First-principles data

- CdHgS2 (100) surface (space group Pna21), 3.6 Å film: LDA conduction band minimum below the vacuum level 4.32 eV
- TiAgIn (11-20) surface (space group P63/mmc), 4.6 Å film: r2SCAN mean NN distance 2.891 Å, z_max − z_min of the slab's atomic positions 2.894 Å, shortest nearest-neighbor distance 2.867 Å
- A15 Nb3Ge (space group Pm-3n): BEEF-vdW near-Fermi-level density of states (DOS, window half-width ≈ 0.4 eV) 1.112 states/eV per atom
- BiSO (space group I4/mmm): PBEsol elastic stiffness c33 116.0 GPa, elastic stiffness c44 4.75 GPa, ν_VRH 0.379
- Hf3Cu4Si4 (space group C2/m), neutral antisite copper on the hafnium sublattice (6-fold site), 33-atom cell: r2SCAN mean radial shift ⟨Δr⟩ of the defect's first neighbours (negative if inward) -0.034 Å, largest displacement magnitude among host-lattice atoms 0.089 Å
- Ga5Ge (space group Cmmm): PET-MAD-S 1.6 (machine-learned potential) V/N 18.0 A^3/atom
- Sc3Cu2Ga9 (space group Immm), neutral interstitial copper, 42-atom cell: HSE06 near-Fermi-level density of states (DOS, window half-width ≈ 0.4 eV) 0.261 states/eV per atom
- CdZn7S8 (space group Pm), sulfur-site phosphorus (site 6 of 8), 1 in 16: r2SCAN calculated largest energy gap near the Fermi level 1.891 eV, calculated energy gap between occupied and unoccupied states 0.000 eV
- V6RhCo (space group Pm-3): HISS near-Fermi-level density of states (DOS, window half-width ≈ 0.4 eV) 0.460 states/eV per atom
- Ge3Si13 (space group P1), neutral missing silicon atom (site 2 of 7), 32-atom cell: r2SCAN mean radial shift ⟨Δr⟩ of the defect's first neighbours (negative if inward) -0.279 Å, largest displacement magnitude among host-lattice atoms 0.400 Å
- Pd3Au4Cu (space group C2/m), neutral Au vacancy (next to 4 Au, 3 Cu and 5 Pd), 32-atom cell: SCAN+rVV10 (remark: doubtful: the average over energy may be far from the value at the Fermi level itself, and can even change the other way) near-Fermi-level density of states (DOS, window half-width ≈ 0.4 eV) 0.622 states/eV per atom
- Ag4Sb3AsSe4 (space group Pm): PBEsol R(589 nm) 39.08 %, index of refraction at 589 nm 3.496, optical constant k at λ = 589 nm 1.656, index of refraction at 193 nm 1.717, optical constant k at λ = 193 nm 2.001
- TiMnGa4 (space group P4/mmm), titanium-site vanadium, 1 in 4: vdW-DF-C09 (remark: doubtful: the result may owe much to the strain of another method's geometry) near-Fermi-level density of states (DOS, window half-width ≈ 0.4 eV) 0.392 states/eV per atom
- Pb8S2TeSe5 (space group I4/mmm): MS1 (remark: doubtful: it includes the strain energy of another functional's geometry) mixing energy relative to Pb4STe3 and Pb4SSe3 in the P4/mmm structure 6.683 meV atom⁻¹
- Ba3Ge2Si2 (space group Immm), neutral missing germanium atom, 35-atom cell, from the pure elements: HSE06 (remark: doubtful: it includes the strain energy of another functional's geometry) energy of formation 1.55 eV
- ZnInNO (010) surface (space group Pmc21), 5.8 Å film: HISS+SOC (remark: doubtful: the cells may differ in a second way, such as a distortion that only some of them made, so their differences needn't come from the stated change) calculated band gap Eg 2.65 eV